Calculated properties

Task: estimate the HISS result for an O vacancy with added 2 H near the interface of amorphous HfO2 on amorphous SiO2 (0.3 Å into the amorphous HfO2 from interface 1) (remark: one site in one model; a metastable level in HSE06; the glass itself may hold the carrier; the same calculation in HSE06 missed its lab check).
Answer: (0/-1) charge transition level above the a-HfO₂ VBM 5.57 eV

Task: estimate the TASK result for O vacancy in the vicinity of the a-Al₂O₃/a-HfO₂ interface (5.2 Å from interface 2 in a-HfO₂, coordinated by 4 Hf) (remark: one site in one model; the glass itself may hold the carrier; the same calculation in HSE06 missed its lab check).
Answer: (0/-1) charge transition level above the a-HfO₂ VBM 4.43 eV and (-1/-2) charge transition level above the a-HfO₂ VBM 4.91 eV

Task: estimate the HSE06 hybrid DFT result for O vacancy in the vicinity of the a-InGaZnO₄/a-HfO₂ interface (4.0 Å from interface 1 in a-InGaZnO₄, coordinated by 3 Ga) (remark: one site in one model; one charge is only metastable; the glass itself may hold the carrier; includes a wider rearrangement of the stack; not converged with the cell's size; a lower structure may be missing; this method missed its lab check).
Answer: (+2/0) charge transition level above the a-HfO₂ VBM 2.55 eV and conduction band minimum of amorphous HfO₂ minus the (+2/0) charge transition level 3.00 eV

Task: estimate the HSE06 hybrid DFT result for an O vacancy near the interface of amorphous HfO2 on amorphous InGaZn4O7 (0.6 Å into the amorphous InGaZn4O7 from interface 1, at a site bonded to 1 Ga + 1 Hf + 1 Zn) (remark: one site in one model; one charge is only metastable; the glass itself may hold the carrier; a nearby site is lower; a lower state of another sort isn't counted; includes a wider rearrangement of the stack; not converged with the cell's size; a lower structure may be missing; this method missed its lab check).
Answer: (+2/0) charge transition level above the a-HfO₂ VBM 2.68 eV and conduction band minimum of amorphous HfO₂ minus the (+2/0) charge transition level 2.87 eV